First-principles data

Calculations on the (100) face of ordered Cd0.2Hg0.8Te in Imm2 (film 9.2 angstroms in thickness) with HSE06 hybrid DFT (remark: doubtful: the cells may differ in a second way, such as a distortion that only some of them made, so their differences needn't come from the stated change) yield a calculated band gap of 1.43 eV. As measured, bulk Cd0.2Hg0.8Te (alloy, F-43m) has a band gap of 0.16 eV (298 K, optical absorption).

Calculations on vanadium on the Ti site in D019 Ti3In (1 in every 18 substituted) with r²SCAN+rVV10 yield a ΔE_sub of 0.48 eV.

Calculations on the (110) face of TiVRuSn in F-43m (film 4.4 angstroms in thickness) with r²SCAN+D3(BJ) yield a D(E) averaged from about 0.2 eV below to about 0.2 eV above E_F of 0.595 states/eV per atom, a spin polarization near E_F of 59.87 % and a maximum local spin moment of 2.381 μB.

Calculations on YMn2PN in Cmcm with r2SCAN meta-GGA yield a formation enthalpy of -1.06 eV atom⁻¹.